Simulation summary

formula, theory, work of interfacial separation [J m-2], minimum atom–atom distance between film and substrate [Å], interface dipole barrier [eV]
monoclinic Te2O5(001) with a cubic BeS(110) overlayer, r2SCAN+rVV10, 1.09, 1.56, 0.789